| Compound | Symmetry | Method | Result | observed |
|---|---|---|---|---|
| CoCrO4 | Cmcm | r2SCAN | density 4.17 g/cc; cohesive energy E_c 4.91 eV per atom | CoCrO4 (phase not stated): density = 4 g/cm³ (298 K) |
| rhombohedral strontium hafnium titanium oxide (Sr2HfTiO6) | R32, No. 155 | r2SCAN | heat of formation -3.54 eV per atom | - |